Within PBEsol, perovskite BaZrO₃ with 1 Zr replaced by In and 1 O by F in a supercell of 8 formula units (lowest arrangement found, stress-free, space group Pm) (remark: not checked against measurements; its symmetry isn't settled) is found to have a lowest zone-center optical phonon (40-atom cell, no LO-TO splitting) of 16 cm-1 and a highest zone-center optical phonon (40-atom cell, no LO-TO splitting) of 782 cm-1.
perovskite KTaO3 with 4 Nb for Ta in 8 formula units (one quasi-random cell, stress-free, space group Cc) was studied in PBEsol (remark: not checked against measurements), where its lowest zone-center optical phonon (40-atom cell, no LO-TO splitting) equals 67 cm-1 and its highest zone-center optical phonon (40-atom cell, no LO-TO splitting) equals 904 cm-1.
perovskite SrTiO₃ with 4 Sr replaced by Ba and 4 Ti by Zr in a supercell of 8 formula units (one quasi-random cell, stress-free, space group P1) was studied in PBEsol (remark: not checked against measurements), where its lowest zone-center optical phonon (40-atom cell, no LO-TO splitting) equals 58 cm-1 and its highest zone-center optical phonon (40-atom cell, no LO-TO splitting) equals 813 cm-1.
Within PBEsol, perovskite-type BaTiO₃ incorporating 1 Y on the Ti sublattice and 1 H in the interstices per 8 formula units (lowest arrangement found, stress-free, space group P1) (remark: not checked against measurements) is found to have a lowest zone-center optical phonon (41-atom cell, no LO-TO splitting) of 80 cm-1 and a highest zone-center optical phonon (41-atom cell, no LO-TO splitting) of 3022 cm-1.